DFT (r2SCAN) predicts that monoclinic CaHf(PO4)2 in No. 12 has a distance to the next valence band of 0.32 eV. r2SCAN+rVV10 predicts that monoclinic CsLa3CCl6 in No. 12 has a distance to the next valence band of 1.48 eV.